DFT results

[ωB97M-V//ωB97X-D3(BJ)] gaseous PtMe2(PMe3), name: dimethyl(trimethylphosphine)platinum: energy change of the cation on relaxation from the neutral geometry = -0.63 eV, energy change on structural relaxation of the anion after vertical electron attachment = -0.22 eV
[ωB97M-V//ωB97X-D3(BJ)] gaseous V(NCO)4, name: tetrakis(isocyanato)vanadium: energy change of the cation on relaxation from the neutral geometry = -0.52 eV, energy change on structural relaxation of the anion after vertical electron attachment = -0.64 eV
[ωB97M-V//ωB97X-D3(BJ)] gaseous LaCl3(NMe3), name: trichloro(trimethylamine)lanthanum: E⁺(R_cation) − E⁺(R_neutral) for a cation made of weakly interacting fragments = -1.98 eV
[ωB97M-V//ωB97X-D3(BJ)] gaseous V(vinyl)4, name: tetravinylvanadium: energy of the rearranged cation relative to the cation at the neutral geometry = -2.90 eV, energy change on structural relaxation of the anion after vertical electron attachment = -0.41 eV